Relaxed structures from a DFT study of these cases:
- an O vacancy with added H near the interface of orthorhombic Hf0.5Zr0.5O2(100) on amorphous Al2O3
- an O vacancy near the interface of orthorhombic Hf0.5Zr0.5O2(100) on amorphous Al2O3

They can include metastable forms and reference structures, such as a clean host or a free molecule. Learned potentials proposed many of the starting structures, and made any amorphous part.

A periodic cell (Al54HHf25O180Zr25, charge +3), relaxed in r2SCAN:
285
Lattice="11.3069 0 0 0.0483 11.343 0 0 0 24.4208" pbc="T T T"
O 6.214 1.585 0.096
O 7.11 3.966 0.074
O 8.62 6.137 0.148
O 3.632 8.189 0.104
O 7.496 8.725 0.109
O 4.497 10.772 0.085
O 1.395 3.41 0.177
O 4.695 4.484 0.218
O 10.079 10.096 0.365
O 8.953 2.179 0.453
O 11.128 6.458 0.511
O 1.812 10.989 0.524
Zr 6.434 11.081 0.918
Zr 4.147 6.388 1.036
Zr 1.921 1.646 1.135
Zr 8.872 4.276 1.132
Zr 11.103 8.336 1.209
Hf 5.551 3.04 1.445
Hf 1.079 5.077 1.404
Hf 3.255 9.737 1.447
Hf 9.876 0.63 1.522
Hf 7.544 7.234 1.484
O 3.797 1.821 1.812
O 8.179 10.954 1.962
O 10.653 4.041 2.065
O 1.552 8.601 2.054
O 5.924 6.201 2.232
O 9.443 7.936 2.406
O 0.411 1.149 2.487
O 2.799 5.648 2.519
O 5.091 10.22 2.469
O 7.316 3.422 2.564
O 6.079 1.219 2.695
O 3.869 8.007 2.732
O 1.637 3.401 2.781
O 8.371 5.687 2.787
O 10.592 10.278 2.832
O 0.374 6.412 3.098
O 7.101 8.554 3.106
O 2.649 10.954 3.114
O 9.395 1.77 3.2
O 4.885 3.95 3.212
Zr 4.358 0.657 3.693
Zr 8.809 9.681 3.673
Zr 11.144 2.908 3.759
Zr 6.593 5.143 3.84
Zr 2.116 7.439 3.763
Hf 7.559 1.863 4.047
Hf 9.879 6.396 4.047
Hf 3.075 4.1 4.086
Hf 5.331 8.67 4.067
Hf 0.81 10.914 4.063
O 3.182 2.037 4.63
O 0.949 8.88 4.637
O 7.718 11.134 4.619
O 10.006 4.366 4.663
O 5.465 6.633 4.72
O 0.16 1.289 5.123
O 2.418 5.836 5.114
O 9.219 8.117 5.085
O 4.698 10.406 5.125
O 6.945 3.551 5.186
O 5.798 1.331 5.36
O 1.302 3.567 5.396
O 8.081 5.859 5.392
O 3.554 8.143 5.384
O 10.36 10.396 5.401
O 8.854 2.051 5.817
O 4.354 4.314 5.842
O 11.132 6.595 5.806
O 6.626 8.871 5.816
O 2.101 11.093 5.838
Zr 11.013 8.655 6.349
Zr 1.962 1.801 6.369
Zr 8.752 4.109 6.382
Zr 4.229 6.382 6.383
Zr 6.521 10.926 6.352
Hf 9.998 0.642 6.677
Hf 5.509 2.903 6.711
Hf 0.964 5.166 6.679
Hf 7.766 7.451 6.695
Hf 3.286 9.72 6.716
O 3.795 1.762 7.319
O 10.58 4.024 7.318
O 6.066 6.327 7.334
O 1.556 8.607 7.287
O 8.338 10.841 7.287
O 0.461 1.125 7.735
O 2.718 5.676 7.683
O 7.257 3.45 7.766
O 9.527 7.977 7.756
O 5.067 10.218 7.815
O 6.17 1.175 8.006
O 1.614 3.393 8.022
O 8.468 5.685 8.004
O 3.945 7.942 8.022
O 10.676 10.213 7.995
O 9.407 1.807 8.467
O 4.912 4.05 8.507
O 0.384 6.305 8.461
O 7.182 8.538 8.494
O 2.707 10.814 8.517
Zr 2.119 7.423 8.936
Zr 4.415 0.601 9.006
Zr 11.107 2.899 9.01
Zr 6.64 5.217 9.013
Zr 8.88 9.746 9.011
Hf 3.094 3.977 9.289
Hf 9.891 6.435 9.324
Hf 0.826 10.837 9.252
Hf 7.598 1.919 9.351
Hf 5.395 8.61 9.417
O 3.208 1.978 9.924
O 0.915 8.807 9.909
O 7.757 11.214 9.926
O 10.151 4.427 10.084
O 5.492 6.598 10.14
O 2.487 5.731 10.174
O 0.175 1.208 10.29
O 7.044 3.644 10.329
O 9.334 8.187 10.409
O 8.092 5.965 10.54
O 4.755 10.362 10.547
O 3.464 8.1 10.636
O 10.374 10.45 10.635
O 5.763 1.398 10.683
O 1.316 3.496 10.7
O 8.882 2.07 11.136
O 6.737 8.897 11.072
O 11.047 6.652 11.25
O 2.067 10.889 11.215
O 4.354 4.228 11.295
Zr 1.888 1.575 11.473
Zr 3.9 6.211 11.534
Zr 8.581 4.205 11.636
Zr 11.105 8.751 11.617
Zr 6.619 10.956 11.617
Hf 0.63 4.982 11.884
Hf 7.994 7.505 11.929
Hf 10.041 0.714 12.037
Hf 3.382 9.589 12.054
Hf 5.316 2.697 12.28
O 2.169 5.985 12.642
O 8.503 10.739 12.612
O 3.408 1.847 12.752
O 10.345 4.102 12.759
O 1.521 8.569 12.823
O 0.416 1.627 12.895
O 7.102 3.38 12.978
O 8.171 5.753 13.046
O 6.171 0.92 13.179
O 9.551 8.161 13.21
O 3.987 7.52 13.257
H 5.983 9.159 13.266
O 5.283 9.912 13.273
O 10.978 10.325 13.282
O 6.843 7.975 13.483
O 1.336 3.86 13.828
O 9.47 1.869 13.883
O 2.933 10.382 13.903
Al 10.976 2.917 13.988
Al 9.296 9.872 14.015
Al 2.804 2.795 14.136
Al 2.043 7.088 14.059
O 4.378 3.599 14.157
Al 5.435 7.414 14.249
Al 7.968 2.648 14.324
Al 1.246 9.874 14.26
O 0.27 6.375 14.534
Al 7.681 5.615 14.74
O 5.853 5.786 14.747
Al 6.494 0.218 14.783
Al 10.128 7.355 14.805
Al 4.214 9.95 15.095
O 7.948 10.438 15.143
O 2.759 5.733 15.219
Al 4.372 4.92 15.263
O 1.762 8.38 15.299
O 7.088 1.7 15.446
O 8.197 4.058 15.375
Al 0.98 4.918 15.415
O 2.188 2.136 15.539
O 10.228 9.023 15.457
O 10.852 3.797 15.622
O 5.162 8.419 15.607
O 8.799 6.631 15.684
O 0.836 10.948 15.665
O 5.17 11.259 15.81
Al 1.633 0.918 16.561
O 3.251 9.987 16.588
Al 9.409 3.882 16.703
Al 11.11 9.965 16.686
Al 8.249 10.226 16.911
O 4.365 4.79 17.008
Al 2.303 8.616 16.997
Al 7.352 1.913 17.149
Al 6.07 8.113 17.141
O 1.212 5.225 17.225
O 9.092 2.245 17.333
O 7.818 8.583 17.333
O 6.599 6.401 17.395
O 9.826 10.83 17.443
Al 4.374 11.053 17.53
Al 2.928 5.625 17.635
O 7.301 0.21 17.683
O 6.465 3.2 17.744
Al 8.545 6.856 17.682
O 0.434 1.305 17.805
O 3.188 7.346 17.782
O 2.831 0.727 17.853
Al 5.918 4.799 17.908
O 0.822 9.161 17.86
O 9.037 5.067 17.953
O 5.334 9.448 17.978
O 10.344 7.18 18.201
Al 10.07 1.099 18.343
Al 0.203 5.864 18.562
O 5.106 0.366 18.997
Al 1.656 1.107 19.195
Al 0.073 8.327 19.317
Al 6.921 0.117 19.417
O 3.151 5.357 19.401
O 1.244 6.986 19.451
O 5.88 4.895 19.663
O 8 6.79 19.68
Al 5.032 9.219 19.672
O 10.239 2.169 19.807
O 1.707 2.867 19.752
O 10.87 4.772 19.779
Al 3.084 7.25 19.829
O 8.882 0.219 19.868
O 5.043 7.472 19.856
O 3.252 9.193 19.877
Al 9.066 5.143 19.965
O 0.552 11.185 20
O 9.844 8.902 20.127
O 6.877 1.629 20.334
O 8.129 3.724 20.312
Al 3.088 3.871 20.302
Al 6.331 6.42 20.334
O 6.466 10.048 20.347
O 4.485 2.832 20.368
Al 0.121 3.248 20.429
O 2.782 0.543 20.504
Al 4.455 1.083 20.451
Al 6.302 3.364 20.527
Al 8.643 2.017 20.626
Al 10.276 10.587 20.655
Al 2.066 10.245 20.756
O 0.844 8.924 20.966
Al 8.916 7.708 21.139
O 9.318 6.007 21.565
O 3.051 7.181 21.807
O 5.019 0.305 21.962
O 2.547 4.302 21.971
O 7.749 8.709 22.034
O 0.246 2.791 22.133
O 6.425 6.242 22.071
Al 6.341 10.32 22.099
O 6.273 3.498 22.315
O 8.772 2.058 22.388
O 0.473 6.354 22.434
Al 0.281 8.113 22.41
O 2.782 10.116 22.427
O 10.29 10.579 22.399
O 5.3 8.906 22.515
Al 2.134 5.91 22.648
Al 3.599 8.573 22.801
Al 1.814 2.992 22.937
O 9.876 7.999 22.903
Al 3.658 0.153 23.105
Al 6.584 7.783 23.093
Al 10.063 6.013 23.287
O 2.749 1.609 23.403
Al 7.354 2.473 23.436
Al 10.209 2.482 23.401
Al 6.064 4.971 23.406
Al 8.855 9.596 23.397
O 7.457 10.896 23.367
O 10.035 4.235 23.77
O 0.825 8.949 23.824
Al 0.256 10.692 23.808
O 11.153 1.111 24.227
O 5.929 6.688 24.325
O 2.415 5.851 24.376

A periodic cell (Al54HHf25O180Zr25, charge +2, net moment 1 μB), relaxed in r2SCAN:
285
Lattice="11.3069 0 0 0.0483 11.343 0 0 0 24.4208" pbc="T T T"
O 6.19 1.575 0.086
O 7.099 3.951 0.053
O 3.616 8.175 0.104
O 7.502 8.694 0.099
O 4.476 10.764 0.072
O 1.397 3.39 0.172
O 4.681 4.47 0.208
O 8.615 6.113 0.157
O 8.931 2.159 0.45
O 10.065 10.077 0.369
O 11.121 6.442 0.514
O 1.788 10.972 0.523
Zr 6.412 11.075 0.908
Zr 4.135 6.376 1.032
Zr 1.905 1.622 1.131
Zr 8.853 4.254 1.137
Zr 11.088 8.318 1.212
Hf 5.531 3.032 1.442
Hf 1.071 5.059 1.404
Hf 3.237 9.73 1.442
Hf 9.857 0.618 1.526
Hf 7.534 7.218 1.485
O 3.779 1.816 1.802
O 8.155 10.944 1.953
O 10.642 4.031 2.054
O 1.53 8.601 2.062
O 5.907 6.19 2.223
O 9.428 7.927 2.409
O 0.394 1.145 2.488
O 2.783 5.648 2.525
O 5.072 10.217 2.458
O 7.293 3.42 2.553
O 6.059 1.217 2.692
O 3.845 8.01 2.738
O 1.619 3.403 2.787
O 8.355 5.68 2.79
O 10.563 10.281 2.848
O 0.361 6.41 3.102
O 7.08 8.547 3.098
O 2.628 10.957 3.105
O 9.374 1.775 3.19
O 4.862 3.945 3.207
Zr 4.335 0.659 3.695
Zr 8.781 9.676 3.681
Zr 11.126 2.908 3.761
Zr 6.57 5.147 3.844
Zr 2.096 7.443 3.774
Hf 7.54 1.865 4.045
Hf 3.056 4.107 4.094
Hf 9.863 6.399 4.053
Hf 5.31 8.677 4.069
Hf 0.79 10.917 4.075
O 3.161 2.044 4.623
O 9.981 4.366 4.645
O 7.706 11.14 4.615
O 5.429 6.636 4.703
O 0.944 8.882 4.653
O 0.139 1.299 5.121
O 2.401 5.849 5.139
O 9.205 8.123 5.087
O 4.673 10.413 5.114
O 6.923 3.555 5.174
O 5.783 1.335 5.356
O 1.288 3.584 5.405
O 8.067 5.865 5.385
O 3.544 8.151 5.409
O 10.359 10.397 5.425
O 8.84 2.06 5.805
O 4.331 4.331 5.84
O 11.115 6.596 5.82
O 6.612 8.883 5.798
O 2.077 11.104 5.836
Zr 1.937 1.816 6.381
Zr 8.739 4.116 6.378
Zr 4.218 6.396 6.398
Zr 11.006 8.659 6.383
Zr 6.494 10.933 6.358
Hf 9.97 0.648 6.689
Hf 5.482 2.911 6.707
Hf 0.971 5.187 6.705
Hf 7.755 7.465 6.691
Hf 3.244 9.731 6.738
O 3.775 1.764 7.287
O 10.573 4.06 7.29
O 6.057 6.334 7.284
O 1.53 8.611 7.333
O 8.311 10.854 7.286
O 0.437 1.144 7.734
O 7.235 3.465 7.74
O 2.728 5.701 7.748
O 9.509 7.984 7.758
O 5.033 10.246 7.797
O 6.142 1.202 8.01
O 1.602 3.434 8.041
O 8.438 5.714 7.999
O 10.633 10.227 8.03
O 3.905 7.986 8.079
O 9.386 1.849 8.442
O 4.889 4.06 8.497
O 0.388 6.325 8.493
O 7.148 8.574 8.462
O 2.668 10.853 8.509
Zr 4.381 0.644 9.009
Zr 11.075 2.947 9.01
Zr 6.614 5.222 8.996
Zr 2.126 7.42 9.042
Zr 8.818 9.755 9.044
Hf 7.584 1.97 9.341
Hf 3.075 4.072 9.331
Hf 9.878 6.43 9.319
Hf 0.793 10.875 9.263
Hf 5.37 8.658 9.425
O 3.178 2.038 9.9
O 7.76 11.291 9.907
O 10.033 4.425 9.986
O 5.519 6.647 9.998
O 0.934 8.846 9.972
O 0.125 1.257 10.288
O 7.056 3.686 10.325
O 2.45 5.769 10.309
O 9.3 8.159 10.402
O 4.725 10.418 10.501
O 8.082 5.964 10.57
O 10.333 10.462 10.649
O 5.743 1.455 10.684
O 1.274 3.567 10.714
O 3.547 8.114 10.79
O 6.853 9.03 11.018
O 8.87 2.114 11.131
O 2.01 10.993 11.163
O 4.382 4.249 11.271
O 11.061 6.67 11.275
Zr 1.849 1.674 11.453
Zr 11.027 8.764 11.622
Zr 6.597 11.023 11.6
Zr 8.623 4.215 11.664
Zr 4.151 6.244 11.671
Hf 0.839 5.137 11.949
Hf 7.852 7.445 11.884
Hf 10.021 0.753 12.037
Hf 3.252 9.697 12.053
Hf 5.302 2.727 12.301
O 5.94 7.286 12.624
O 8.462 10.852 12.629
O 3.377 1.896 12.726
O 10.437 4.174 12.665
O 2.333 6.169 12.757
O 1.426 8.678 12.831
H 5.614 8.984 12.82
O 0.409 1.651 12.909
O 7.099 3.404 12.988
O 8.201 5.805 13.13
O 5.254 9.87 13.068
O 6.097 0.921 13.197
O 9.333 8.219 13.234
O 10.904 10.371 13.296
O 9.458 1.954 13.839
O 1.384 3.919 13.803
Al 10.976 2.991 13.923
O 3.677 8.078 13.936
O 2.872 10.533 13.882
Al 9.246 9.932 14.01
Al 2.805 2.796 14.149
O 4.395 3.555 14.196
Al 2.026 7.237 14.164
Al 5.239 7.24 14.219
Al 7.941 2.649 14.334
Al 1.201 9.976 14.251
O 0.24 6.392 14.486
Al 6.456 0.212 14.792
Al 7.704 5.573 14.812
Al 10.081 7.384 14.789
O 5.921 5.753 14.919
Al 4.221 9.714 14.924
O 7.922 10.456 15.14
Al 4.371 4.914 15.254
O 8.215 4.019 15.416
Al 0.97 4.946 15.415
O 2.721 5.745 15.355
O 5.663 8.432 15.412
O 1.446 8.467 15.382
O 7.056 1.694 15.452
O 10.12 9.053 15.466
O 2.168 2.225 15.582
O 10.856 3.811 15.574
O 8.813 6.618 15.723
O 0.79 11.008 15.67
O 5.108 11.136 15.7
Al 1.596 0.96 16.536
O 3.338 9.744 16.473
Al 9.453 3.854 16.71
Al 11.13 9.915 16.659
Al 8.314 10.207 16.887
O 4.378 4.758 17.008
Al 6.232 8.091 17.049
Al 2.232 8.571 17.009
Al 7.369 1.898 17.151
O 1.151 5.184 17.244
O 9.114 2.216 17.319
O 7.931 8.576 17.384
O 9.876 10.825 17.444
Al 4.37 10.909 17.408
O 6.666 6.383 17.451
Al 2.899 5.576 17.566
O 7.329 0.181 17.653
Al 8.589 6.826 17.725
O 2.788 0.542 17.772
O 0.45 1.362 17.815
O 6.497 3.186 17.774
O 3.115 7.295 17.778
Al 5.926 4.786 17.902
O 0.81 9.174 17.91
O 5.371 9.338 17.908
O 9.103 5.031 17.974
O 10.362 7.158 18.234
Al 10.095 1.079 18.332
Al 0.193 5.821 18.603
O 5.09 0.274 18.905
Al 1.672 1.042 19.162
Al 0.07 8.3 19.338
Al 6.912 0.052 19.372
O 3.12 5.303 19.36
O 1.227 6.951 19.495
Al 5.022 9.156 19.599
O 5.865 4.866 19.663
O 8.016 6.746 19.704
O 10.216 2.121 19.814
O 1.711 2.799 19.757
O 10.876 4.724 19.829
Al 3.073 7.193 19.797
O 3.244 9.148 19.833
O 8.855 0.169 19.883
O 5.018 7.422 19.866
Al 9.07 5.09 19.999
O 0.546 11.166 19.993
O 9.843 8.868 20.149
O 6.84 1.574 20.294
O 4.476 2.777 20.321
O 8.113 3.674 20.309
Al 3.082 3.828 20.278
Al 6.327 6.39 20.324
O 6.437 9.995 20.314
O 2.808 0.484 20.45
Al 4.484 1.021 20.379
Al 0.122 3.18 20.427
Al 6.282 3.324 20.497
Al 8.614 1.959 20.618
Al 2.077 10.203 20.732
Al 10.272 10.559 20.654
O 0.84 8.911 20.979
Al 8.915 7.672 21.152
O 9.31 5.968 21.592
O 3.047 7.15 21.806
O 5.022 0.27 21.923
O 2.541 4.27 21.956
O 7.741 8.69 22.025
O 0.235 2.749 22.137
O 6.427 6.218 22.065
Al 6.337 10.276 22.07
O 6.246 3.468 22.294
O 8.747 2.028 22.383
O 0.467 6.332 22.444
Al 0.277 8.09 22.416
O 2.789 10.088 22.406
O 10.279 10.563 22.402
O 5.298 8.879 22.526
Al 2.129 5.88 22.638
Al 3.597 8.544 22.793
Al 1.807 2.965 22.929
O 9.869 7.977 22.905
Al 3.664 0.134 23.069
Al 6.582 7.758 23.09
Al 10.061 5.985 23.299
O 2.737 1.576 23.385
Al 7.328 2.457 23.422
Al 10.187 2.456 23.398
Al 6.047 4.949 23.39
Al 8.843 9.577 23.395
O 7.434 10.868 23.357
O 10.027 4.208 23.775
O 0.813 8.933 23.829
Al 0.238 10.675 23.81
O 11.132 1.093 24.233
O 5.914 6.667 24.318
O 2.406 5.827 24.372

A periodic cell (Al54HHf25O180Zr25, charge +2, net moment 1 μB), relaxed in r2SCAN:
285
Lattice="11.3069 0 0 0.0483 11.343 0 0 0 24.4208" pbc="T T T"
O 6.201 1.581 0.093
O 7.101 3.96 0.073
O 3.622 8.185 0.104
O 7.504 8.706 0.103
O 4.485 10.767 0.086
O 1.395 3.403 0.172
O 4.685 4.476 0.211
O 8.615 6.128 0.151
O 8.933 2.171 0.448
O 10.07 10.091 0.366
O 11.121 6.452 0.51
O 1.798 10.986 0.526
Zr 6.418 11.083 0.92
Zr 4.137 6.384 1.034
Zr 1.905 1.64 1.137
Zr 8.859 4.271 1.136
Zr 11.088 8.328 1.208
Hf 5.537 3.038 1.446
Hf 1.071 5.069 1.406
Hf 3.24 9.734 1.449
Hf 9.86 0.625 1.529
Hf 7.533 7.228 1.487
O 3.781 1.818 1.808
O 8.161 10.948 1.959
O 10.643 4.031 2.056
O 1.533 8.6 2.054
O 5.912 6.187 2.22
O 9.429 7.935 2.41
O 0.396 1.149 2.493
O 2.785 5.65 2.522
O 5.073 10.223 2.473
O 7.298 3.423 2.567
O 6.062 1.219 2.693
O 3.85 8.01 2.729
O 1.62 3.403 2.781
O 8.356 5.685 2.785
O 10.567 10.285 2.84
O 0.357 6.407 3.098
O 7.079 8.548 3.108
O 2.629 10.949 3.118
O 9.374 1.77 3.199
O 4.863 3.945 3.21
Zr 4.336 0.662 3.7
Zr 8.788 9.681 3.683
Zr 11.126 2.91 3.764
Zr 6.57 5.149 3.845
Zr 2.096 7.444 3.769
Hf 7.538 1.867 4.053
Hf 3.055 4.105 4.094
Hf 9.86 6.399 4.054
Hf 5.306 8.679 4.074
Hf 0.788 10.917 4.078
O 3.15 2.038 4.624
O 9.973 4.362 4.65
O 0.919 8.878 4.637
O 7.692 11.133 4.62
O 5.418 6.635 4.692
O 0.13 1.298 5.129
O 2.391 5.846 5.126
O 9.191 8.123 5.089
O 4.669 10.416 5.136
O 6.918 3.559 5.191
O 5.777 1.336 5.349
O 1.279 3.579 5.395
O 8.067 5.867 5.382
O 3.527 8.156 5.38
O 10.339 10.399 5.411
O 8.822 2.052 5.819
O 4.318 4.316 5.838
O 11.1 6.593 5.81
O 6.587 8.872 5.826
O 2.06 11.097 5.848
Zr 1.929 1.813 6.382
Zr 8.726 4.118 6.386
Zr 4.207 6.395 6.386
Zr 10.987 8.657 6.366
Zr 6.491 10.936 6.362
Hf 9.966 0.646 6.693
Hf 5.479 2.908 6.714
Hf 0.945 5.173 6.697
Hf 7.738 7.451 6.702
Hf 3.249 9.725 6.733
O 3.774 1.73 7.288
O 10.557 4.024 7.291
O 6.058 6.291 7.255
O 1.516 8.61 7.294
O 8.308 10.831 7.287
O 0.436 1.134 7.743
O 2.705 5.692 7.711
O 7.239 3.454 7.775
O 9.495 7.988 7.768
O 5.04 10.234 7.84
O 6.148 1.185 7.995
O 1.587 3.418 8.029
O 8.426 5.708 8.004
O 3.894 7.988 8.004
O 10.642 10.223 8.01
O 9.378 1.806 8.465
O 4.877 4.018 8.483
O 0.341 6.318 8.462
O 7.141 8.537 8.513
O 2.673 10.811 8.54
Zr 4.381 0.636 9.012
Zr 11.072 2.921 9.016
Zr 6.588 5.211 9.006
Zr 2.089 7.42 8.974
Zr 8.847 9.743 9.03
Hf 3.065 4.056 9.325
Hf 9.845 6.438 9.34
Hf 0.788 10.857 9.272
Hf 7.566 1.948 9.36
Hf 5.345 8.646 9.406
O 5.35 6.609 9.844
O 3.15 2.002 9.886
O 0.882 8.822 9.937
O 7.72 11.226 9.918
O 10.032 4.424 9.996
O 2.397 5.769 10.23
O 0.131 1.236 10.304
O 6.973 3.653 10.381
O 9.24 8.165 10.44
O 5.73 1.428 10.637
O 8.023 5.954 10.571
O 3.472 8.113 10.645
O 4.693 10.413 10.623
O 10.317 10.457 10.633
O 1.269 3.527 10.701
O 8.847 2.096 11.133
O 6.669 8.944 11.147
O 4.289 4.262 11.206
O 11.041 6.662 11.249
O 1.978 10.931 11.223
Zr 1.872 1.634 11.474
Zr 4.061 6.297 11.585
Zr 11.002 8.758 11.624
Zr 6.601 11.016 11.623
Zr 8.607 4.237 11.668
Hf 0.776 5.09 11.896
Hf 10.03 0.756 12.046
Hf 7.799 7.443 11.966
Hf 3.261 9.61 12.016
Hf 5.355 2.806 12.204
O 5.904 6.652 12.392
O 8.482 10.831 12.636
O 3.422 1.942 12.704
O 10.434 4.137 12.659
O 2.32 6.031 12.699
O 1.457 8.626 12.807
O 0.423 1.649 12.915
O 7.113 3.479 13
O 6.148 1.052 13.133
O 8.345 5.803 13.156
O 9.422 8.215 13.221
O 10.955 10.363 13.281
O 3.872 7.793 13.387
O 5.657 10.05 13.519
H 6.298 9.275 13.568
O 9.466 1.954 13.837
O 1.374 3.911 13.826
Al 10.987 2.985 13.94
O 3.018 10.385 13.887
Al 5.53 7.385 14.007
Al 9.291 9.907 14.016
Al 2.857 2.864 14.119
O 4.405 3.717 14.101
Al 2.13 7.17 14.073
Al 1.27 9.908 14.247
Al 7.933 2.645 14.316
O 0.286 6.407 14.479
Al 6.451 0.167 14.694
Al 7.722 5.588 14.797
Al 10.108 7.359 14.759
O 5.933 5.852 14.862
Al 4.305 9.87 15.085
O 7.966 10.435 15.149
Al 4.428 4.994 15.268
O 2.788 5.789 15.278
O 1.719 8.422 15.305
O 7.096 1.635 15.413
O 8.19 4.019 15.418
Al 0.991 4.971 15.394
O 10.246 9.024 15.439
O 2.272 2.165 15.522
O 5.356 8.376 15.483
O 10.863 3.833 15.587
O 8.849 6.61 15.731
O 0.873 10.972 15.655
O 5.176 11.255 15.819
Al 1.66 0.959 16.529
O 3.325 9.896 16.564
Al 9.438 3.866 16.702
Al 11.144 9.954 16.66
Al 8.283 10.219 16.901
O 4.4 4.777 17.007
Al 2.306 8.596 16.995
Al 7.369 1.882 17.11
Al 6.155 8.078 17.062
O 1.21 5.222 17.219
O 9.115 2.222 17.309
O 7.886 8.569 17.329
O 6.657 6.38 17.438
O 9.867 10.826 17.434
Al 4.402 11.015 17.491
Al 2.943 5.608 17.595
O 7.334 0.193 17.687
O 6.494 3.167 17.742
Al 8.587 6.838 17.691
O 2.836 0.667 17.82
O 0.464 1.339 17.783
O 3.184 7.327 17.784
Al 5.953 4.773 17.903
O 0.835 9.155 17.86
O 5.388 9.385 17.933
O 9.082 5.039 17.971
O 10.368 7.162 18.229
Al 10.102 1.094 18.317
Al 0.224 5.844 18.579
O 5.114 0.311 18.981
Al 1.677 1.08 19.17
Al 0.087 8.314 19.317
Al 6.938 0.088 19.409
O 3.152 5.33 19.376
O 1.258 6.974 19.468
Al 5.052 9.185 19.622
O 5.893 4.869 19.661
O 8.021 6.77 19.694
O 10.244 2.144 19.796
O 1.72 2.836 19.75
O 10.896 4.751 19.801
Al 3.099 7.226 19.81
O 8.882 0.194 19.885
O 5.043 7.445 19.87
O 3.27 9.176 19.854
Al 9.085 5.118 19.974
O 0.56 11.173 19.975
O 9.859 8.886 20.135
O 6.873 1.602 20.331
O 8.14 3.699 20.314
Al 3.097 3.851 20.288
Al 6.344 6.399 20.323
O 6.469 10.019 20.338
Al 4.475 1.054 20.431
O 4.492 2.805 20.355
Al 0.133 3.215 20.424
O 2.799 0.52 20.482
Al 6.31 3.34 20.523
Al 8.646 1.986 20.621
Al 10.29 10.573 20.65
Al 2.087 10.225 20.739
O 0.855 8.921 20.968
Al 8.925 7.69 21.139
O 9.329 5.989 21.575
O 3.06 7.166 21.807
O 5.025 0.287 21.954
O 2.55 4.289 21.961
O 7.756 8.695 22.031
O 0.247 2.772 22.133
O 6.435 6.225 22.066
Al 6.344 10.298 22.089
O 6.274 3.481 22.312
O 8.772 2.043 22.385
O 0.478 6.351 22.438
Al 0.286 8.11 22.411
O 2.793 10.102 22.416
O 10.3 10.573 22.397
O 5.309 8.893 22.528
Al 2.137 5.899 22.641
Al 3.607 8.56 22.797
Al 1.816 2.982 22.932
O 9.881 7.99 22.906
Al 3.661 0.143 23.094
Al 6.591 7.766 23.089
Al 10.066 6.004 23.292
O 2.745 1.594 23.396
Al 7.356 2.462 23.441
Al 10.204 2.474 23.4
Al 6.058 4.959 23.4
Al 8.851 9.585 23.396
O 7.451 10.882 23.366
O 10.032 4.225 23.774
O 0.821 8.946 23.828
Al 0.248 10.687 23.812
O 11.141 1.108 24.236
O 5.918 6.678 24.317
O 2.409 5.84 24.374
